First-principles data

Within RPBE//rev-vdW-DF2, the reaction Ni(EtCp)2* → Ni(cyclo[C(CHCH3)CHCHCHCH])(EtCp)* + H* on Ni/Si-terminated NiSi(111) precovered with 5.2 Cl per nm² (simulation cell of 1.54 nm² in the surface plane) (remark: the layer rearranges into a higher form than its reference, and a lower one may exist; the search may have missed a lower arrangement of the layer; the reactant is unbound in this method, so this means little) is found to have an activation barrier from the adsorbed reactant of 0.84 eV. the elementary step Rh(acac)(CO)2* → Rh(CH3C(O)CHC(CH2)O)(CO)2* + H* on CH3-precovered Rh(211) (5.6 CH3/nm²) (1.78 nm² cell, acac: acetylacetonate) was studied in RPBE//rev-vdW-DF2 (remark: the reactant is unbound in this method, so this means little), where its activation barrier from the adsorbed reactant equals 0.61 eV. Within optB88-vdW//rev-vdW-DF2, the elementary step SiCl4* → SiCl3* + Cl* on TaSi2(10-12) (Si termination) with CH3O pre-adsorbed at 6.5 per nm² (simulation cell of 1.53 nm² in the surface plane) (remark: the same calculation in rev-vdW-DF2 missed its lab check on clean surfaces' barriers; the barrier may be too high, as the path starts above the reactants' lowest state; the surface itself rearranges; the layer rearranges into a higher form than its reference, and a lower one may exist; the barrier may be too low, as DFT didn't follow the whole path) is found to have an activation barrier from the adsorbed reactant of 1.24 eV and an energy of the transition state relative to the gas-phase reactant of 0.80 eV. H loss from SiHCl3* to give SiCl3* and H* on the Si-terminated (112) facet of tetragonal-phase WSi2 already carrying 14.5 F adatoms per nm² (simulation cell of 1.24 nm² in the surface plane) was studied in RPBE//rev-vdW-DF2 (remark: the surface itself rearranges; the layer rearranges into a lower form than its reference; the layer has a lower arrangement that the search missed; counts from the reactant's rearranged layer; may include a further rebuilding of the surface; the barrier may be too low, as DFT didn't follow the whole path; the reactant is unbound in this method, so this means little), where its activation barrier from the adsorbed reactant equals 2.07 eV. Within r2SCAN+rVV10//rev-vdW-DF2, the elementary step TaI5* → TaI4* + I* on Al3Ta(110) (Al termination) with CH3CH(CH2)CH3 pre-adsorbed at 3.6 per nm² (simulation cell of 1.4 nm² in the surface plane) (remark: the same calculation in rev-vdW-DF2 missed its lab check on clean surfaces' barriers; the layer rearranges into a higher form than its reference, and a lower one may exist; the top lies below the separated reactants or products) is found to have an activation barrier from the adsorbed reactant of -0.01 eV. SiH2I2(a) → SiHI2(a) + H(a) on Si-terminated NbSi2(10-12) predosed to a coverage of 9.1 Cl atoms/nm² (simulation cell of 1.53 nm² in the surface plane) was studied in r2SCAN+rVV10//rev-vdW-DF2 (remark: the same calculation in rev-vdW-DF2 missed its lab check on clean surfaces' barriers; the surface itself rearranges; the layer rearranges into a lower form than its reference; it may split as it lands; the layer has a lower arrangement that the search missed; counts from the reactant's rearranged layer; the top may be too high, as its layer is in a higher form than the reactant's; the search may have missed a lower arrangement of the layer; may include a further rebuilding of the surface), where its activation barrier from the adsorbed reactant equals 2.08 eV. Within r2SCAN+rVV10//rev-vdW-DF2, the reaction AlCpCl* → Al(Cp)* + Cl* on Al-terminated Ni2Al3(10-11) (remark: the same calculation in rev-vdW-DF2 missed its lab check; the saddle has no imaginary mode on a rigid slab; the saddle is mainly another motion than the bond's breaking) is found to have an activation barrier from the adsorbed reactant of 0.21 eV. Within optB88-vdW//rev-vdW-DF2, the reaction Ru(EtCp)(dmpd)* → Ru(dmpd)* + (EtCp)* on Ru(10-15) precovered with 5.9 O per nm² (1.69 nm² cell, dmpd: 2,4-dimethylpentadienyl) (remark: the same calculation in rev-vdW-DF2 missed its lab check on clean surfaces' barriers; the layer rearranges into a higher form than its reference, and a lower one may exist; the barrier may be far too high, as the path may not begin at the reactant's lowest pose; the search may have missed a lower arrangement of the layer) is found to have an activation barrier from the adsorbed reactant of 2.35 eV. the loss of one H atom from adsorbed CH2CHC to the Si/Ti-terminated Ti5Si3(0001) surface, leaving CHCHC* and H* was studied in RPBE//rev-vdW-DF2 (remark: the program warned about an electronic state), where its activation barrier from the adsorbed reactant equals 0.87 eV. H loss from SiH4* to give SiH3* and H* on the Si-terminated (112) facet of tetragonal-phase MoSi2 already carrying 6.5 I adatoms per nm² (simulation cell of 1.24 nm² in the surface plane) was studied in optB88-vdW//rev-vdW-DF2 (remark: the same calculation in rev-vdW-DF2 missed its lab check on clean surfaces' barriers; the surface itself rearranges; the layer has a lower arrangement that the search missed), where its activation barrier from the adsorbed reactant equals 1.39 eV. the reaction Mo((CH3)3CN)2(HN(CH3)2)(NH)* → Mo((CH3)3CN)2(NH)* + HN(CH3)2* on Mo/N-terminated β-Mo2N(001) was studied in r2SCAN+rVV10//rev-vdW-DF2 (remark: the same calculation in rev-vdW-DF2 missed its lab check), where its activation barrier from the adsorbed reactant equals 0.36 eV. Within RPBE//rev-vdW-DF2, the loss of one H atom from adsorbed AlH3 to the Al/Ru-terminated RuAl(110) surface, leaving AlH2* and H* (remark: the top lies below the separated reactants or products) is found to have an activation barrier from the adsorbed reactant of 0.04 eV and an energy of the transition state relative to the gas-phase reactant of -3.34 eV.